| compound | space group | case | method | remark | result |
|---|---|---|---|---|---|
| CaPtSi | Pnma | after r2SCAN structural relaxation, unit cell with b < a < c | GGA-PBEsol | - | ρ₀λ product along a (constant mean free path approximation) 20.9 ×10⁻¹⁶ Ω m²; (ρ₀λ)_b, constant mean free path 12.3 ×10⁻¹⁶ Ω m²; (ρ₀λ)_c, constant mean free path 16.8 ×10⁻¹⁶ Ω m²; ρλ (constant λ, from direction-averaged σ) 15.9 ×10⁻¹⁶ Ω m² |
| antiparallel bilayer of PtSe2 on HfS2 midway between AbC AcB and AbC BaC stacking | - | stacking notation starts at the bottom, capitals mark anions, common in-plane lattice imposed on the layers | DFT-LDA | not checked against measurements | relative energy ΔE (reference: AbC AcB stacking) 23.64 meV per unit cell; vdW gap d_vdW (atomic plane to atomic plane) 3.016 Å; electrostatic potential difference (vacuum above minus vacuum below) -9.6 mV |
| OH⁻ + VO(OH) fragmentation channel in DEA to gaseous VO(OH)2 | - | - | PBE0-D3(BJ)//ωB97X-D3(BJ) | not checked against measurements | thermochemical threshold Eth(0 K) 3.02 eV |
| gas-phase reaction Al(dmap)(CH3)2 → Al(CH3N(CH3)CHCH(CH3)O)(CH3) + CH4 | - | dmap: 1-dimethylamino-2-propoxide | optB88-vdW//PBE0-D3(BJ) | the same calculation in ωB97M-V missed its lab check on main-group barriers | activation enthalpy of an individual reaction step at 298 K 240.4 kJ/mol |
| a-InZnO (In:Zn = 5:1) | - | O atom (neighbours Zn at 1.96 Å (which has 4 O), In at 2.14 Å (5 O), In at 2.20 Å (5 O), In at 2.30 Å (4 O); 4.06 Å from the defect) at an O vacancy (charge +1; the missing O was bonded to 3 In; nearest metals In at 2.3 Å, In at 2.4 Å, In at 2.8 Å, In at 3.0 Å and In at 3.2 Å) | HSE06 on r²SCAN geometries | a learned potential made the glass; it may ionize in a larger cell; this form is never the stable one in HSE06 | s-orbital spin population in the atom's PAW sphere 0.008 electrons; p-projected spin density integrated over the atomic PAW sphere 0.036 electrons |
| Cl interstitial in an amorphous In-Ga mixed oxide (In:Ga = 3:1 by moles of metal) | - | at a site where it rests at charge -1 as a chloride ion, with Cl bonded to In at 2.59 Å, In at 2.61 Å, In at 2.69 Å, In at 2.95 Å, Fermi level at the conduction band minimum, against ½Cl2 | HSE06 hybrid DFT | a learned potential made the glass; not checked against measurements; one site in one model; includes a lasting rearrangement of the glass | E_f (q = -1) -0.38 eV |
| hydrogen-passivated Si0.5Ge0.5(100)-2×1 surface with a single H bonded to every dimer atom | - | etch step (*Si)Ge(OH)3 + H2O(g) → *SiH + Ge(OH)4(g) (H2O breaking the last Ge-Si back bond; once the site has reacted with 2 H2O), scission of the 2.39 Å bond at the Ge with starting bonds Ge-O 1.78, 1.79, 1.80 Å and Ge-Si 2.39 Å, in-plane cell area 1.22 nm² | HSE06-D3(BJ)//r²SCAN+rVV10 with a ωB97M-V cluster correction | r2SCAN+rVV10 missed its lab check on barriers; a higher saddle may lie on the way; may include the relief of strain in an etched pit; one random arrangement of the alloy; the saddle covers only part of the step | transition-state energy relative to the adsorbed products 1.93 eV |
| RuAl(110) (clean surface) | - | surface Ru atom (bonded to 6 Al and 4 Ru, and to Ti of the adsorbate; 0.2 Å below the adsorbate-free surface's top heavy atom) beside intact adsorbed TiCl4, 1.00 nm⁻² coverage | r²SCAN on r²SCAN+rVV10 geometries | partly dissociated, with a bond stretched by over 18%; at best metastable, as a reacted form is lower | Bader effective charge of ruthenium in the ground state -1.85 e; final-state partial charge on Ru from Bader analysis, including the charge of the core hole -1.78 e |
| Si(CH3)2* dissociation into SiCH3* and CH3* on Ir(111) | - | - | rev-vdW-DF2 | not checked against measurements | ΔEr (each adsorbed species calculated separately) -0.41 eV |
| monoclinic hafnium oxide | - | orientationally averaged | HSE06 (partly with r²SCAN force constants) + Boltzmann transport (3- and 4-phonon and isotope scattering) | not checked against measurements; the host's anharmonic force constants fit less well than usual | lattice contribution to thermal conductivity at 300 K including boundary scattering with Lb = 20 nm 5.41 W m-1 K-1; lattice contribution to thermal conductivity at 300 K including boundary scattering with Lb = 100 nm 8.46 W m-1 K-1; lattice contribution to thermal conductivity at 300 K including boundary scattering with Lb = 1000 nm 11.7 W m-1 K-1 |
| the gas-phase dissociative ionization e⁻ + MoCl2(NH2) → MoCl(NH2) + Cl⁺ + 2 e⁻ | - | - | CCSD(T)//ωB97X-D3(BJ) | not checked against measurements | thermochemical threshold Eth(0 K) 17.06 eV |
| Al-terminated D022 Al3Nb(001) with a flat, clean surface | - | primitive surface cell | r²SCAN + Boltzmann transport | this method missed its lab check on pure metals | surface diffuseness 1 − p (0 = fully specular) 0.018; (ρ − ρ_bulk)·d per surface of a thick film 2.19 μΩ cm nm; 1 - p, unrelaxed (0 for a specular surface) 0.020; slope of film resistivity versus inverse thickness per surface, thick-film limit, if surface scattering were fully diffuse 123.21 μΩ cm nm |